DFT results

[transition-state theory on r²SCAN+rVV10] amorphous ZrSiO4, reaction Zr-O + NH3 → Zr-NH2 + H-O of one molecule with one Zr-O bond, at one 2.24 Å bond picked as typical, with the attacked Zr bonded to 6 O, and the leaving O to 1 Si and 2 Zr at angles of 106° and 129° to the bond (remark: not checked against measurements; a learned potential made the glass; other bonds change too; may be several orders of magnitude too high; the search is unsure in glasses with a metal; the attacked bond doesn't fully break; no tunnelling or back reaction): log10 of the rate in s⁻¹, normalized per bond, at the equilibrium gas loading for 1 bar and 25 °C = -47.3
[PBE0-D3(BJ) on r²SCAN+rVV10 geometries] TiO2 with an amorphous structure, reaction Ti-O + H2S → Ti-SH + H-O of one molecule with one Ti-O bond, at one 1.88 Å bond picked for a low transition state, with the attacked Ti bonded to 6 O, and the leaving O to 3 Ti at angles of 94° and 131° to the bond (remark: barely checked against measurements; a learned potential made the glass; other bonds change too; probably about 0.2 eV too low, to judge by coupled cluster on molecules; the search is unsure in glasses with a metal; the attacked bond doesn't fully break; includes a lasting rearrangement of the glass; a higher saddle may lie on the way): E(TS) − E(free molecule) − E(empty glass) = 0.63 eV
[r²SCAN molecular dynamics] Si2N2O, recoiling N atom, sinoite structure, axes c < b < a, bonded to 3 Si, 200-atom cell at 0 K, kicked along [-0.82 0.89 1], 38° from pointing at a bonded neighbour, on a line that passes 1.0 Å from the O atom 2.5 Å ahead (remark: this method missed its lab check in oxides; from the kinematics of one head-on collision with a free atom): minimum hydrogen ion kinetic energy to reach the recoil threshold for any stable defect = 78.6 eV, minimum helium ion kinetic energy to reach the recoil threshold for any stable defect = 28.5 eV, minimum boron ion kinetic energy to reach the recoil threshold for any stable defect = 20.0 eV, minimum fluorine ion kinetic energy to reach the recoil threshold for any stable defect = 20.2 eV, minimum argon ion kinetic energy to reach the recoil threshold for any stable defect = 25.6 eV, minimum arsenic ion kinetic energy to reach the recoil threshold for any stable defect = 37.1 eV
[r²SCAN+rVV10] otherwise H-passivated (110) surface of Si, gain peak (mostly the symmetric B-H stretch of BH2 bonded to two Ge) in the infrared difference spectrum (after less before, reacting groups only, field normal to the surface, 20 cm-1 line width) of the step B2H6(g) → BH3* + BH3(g) (at two bonded surface atoms (bare Ge and bare Ge)), 1.3 nm² cell (remark: not checked against measurements; the product may have lower forms): per-cell gain in infrared absorption intensity, given as that of one equally tall line = 19 km/mol
[r2SCAN] V_O in a-In-Ga-Sn-O (In:Ga:Sn = 1:1:1) (remark: a learned potential made the glass; not checked against measurements; the RPA puts such levels lower in energy; some of its traps are shallow in r2SCAN, and may ionise in a larger cell): standard deviation of the ε(+2/0) transition level across defect sites = 0.43 eV, standard deviation of the (+2/0) charge transition level over sites, after any downhill hop in each charge state = 0.46 eV, standard deviation among sites of the +2/0 charge transition level, both charge states confined to one site = 0.32 eV
[r2SCAN] wurtzite GaN, interstitial F adjacent to a substitutional Si impurity at the Ga site, charge 0, Cs symmetry, local vibrational mode: the 2nd highest of 10 found about its light atoms (remark: further local modes may be missing): harmonic wavenumber ν̃ = 792 1/cm
[r²SCAN+rVV10//rev-vdW-DF2] Si3H8* + Cl* → SiH3SiH2SiH2* + HCl* step on the (100) surface of CoSi, Co/Si-terminated and precovered with 8.5 Cl per nm², 1.17 nm² cell (remark: the same calculation in rev-vdW-DF2 missed its lab check on clean surfaces' barriers; the surface itself rearranges; the layer rearranges into a higher form than its reference, and a lower one may exist; the barrier may be too high, as the path starts above the reactants' lowest state; the slab's lower magnetic state isn't used): reverse activation barrier from the separately adsorbed products = 1.80 eV
[LAK on r²SCAN geometries] a-InZnO (In:Zn = 1:1), O atom (bonded to 2 In and 2 Zn at 1.96 to 2.22 Å), defect-free, quenched sample 5 (remark: such values missed their lab check; a learned potential made the glass): ¹⁷O NMR quadrupolar coupling parameter C_Q = 3.58 MHz
[PBEsol] isolated rhenium adatom supported on monolayer hexagonal BN, unreacted with the surface (remark: the same calculation in r2SCAN+rVV10 missed its lab check): E_b = E_slab + E_atom − E_slab+atom = 0.10 eV
[PBEsol] O diffusion along the coincidence interface of Cu(111) with Ti(0001), matched at 4:3 surface cells, rotated by 30°, Ti strained by -0.6% and -0.6% (remark: the same calculation in r2SCAN missed its lab check; an idealized interface; the defect probably lies lower away from the interface; a lower state lies just beyond the searched zone): interstitial O energy relative to the most stable O site there = 0.00 eV
[RPBE//rev-vdW-DF2] Ru(dmpd)2 adsorbed on Ru(0001) precovered with 0.6 dmpd per nm², 1.59 nm² cell, dmpd: 2,4-dimethylpentadienyl (remark: the same calculation in rev-vdW-DF2 missed its lab check on clean surfaces): ΔE_ads (negative for stable adsorption) = 1.42 eV, change in adsorption energy relative to the clean surface (positive = weaker binding) = 0.47 eV
[HSE06 ΔSCF on r²SCAN geometries] alpha-quartz GeO2 (space group P3121), Al on Ge's site next to interstitial H, charge 0, atom: Al with 4 O at 1.71 to 1.89 Å, part of the defect (remark: such values missed their lab check, which had only other elements): Al 2p BE shift referenced to the aluminum-on-germanium defect with charge -1 = 1.40 eV
[r2SCAN] Ge dangling bond back-bonded to three Ge atoms near the GeO2/Ge(001) interface, 0.9 Å into the Ge from interface 1, total charge 0, reaction: Ge-Cl + H2O → Ge-OH + HCl (remark: one path at one site in one model; the products have a lower arrangement; only H's modes are counted, with one too many at the saddle; not checked against measurements): change in forward barrier height due to zero-point energy, for hydrogen = -0.123 eV, ZPE correction to the forward barrier (D) = -0.087 eV, ZPE correction to the reverse activation energy (H) = -0.027 eV, ZPVE correction to the reverse reaction barrier with D = -0.019 eV, zero-point energy correction to the reaction energy, with hydrogen = -0.097 eV, difference in zero-point energy between products and reactants, with deuterium = -0.068 eV
[optB88-vdW on rev-vdW-DF2 geometries] adsorbate-free Al(111) surface, ordered monolayer of the phosphonic acid C6H7O3P (R-PO(OH)2 → RPO3H* + ½ H2, R = phenyl), 4.15 molecules per nm², 2 per cell (remark: not checked against measurements; a thicker slab binds a little more weakly): ΔE_rxn per molecule (vs uncoated surface + gas, negative if favourable) = -3.11 eV
[r²SCAN+rVV10] cluster of 5 tungsten atoms on the bare (001) face of C54 TiSi2 (remark: the thin slab distorts; the surface is metastable, as it has a lower form; this method missed its lab check; reactions weren't searched for, so a lower one may exist): energy of a surface-bond-breaking form relative to the ground-state intact form = -3.41 eV
[RPBE on r²SCAN geometries] hexagonal TaB2 (space group P6/mmm, hexagonal), vacancy-mediated Sb diffusion, on Ta's site, paired with a vacancy of Ta (remark: not checked against measurements): solute–vacancy binding energy (positive = attractive) = 0.39 eV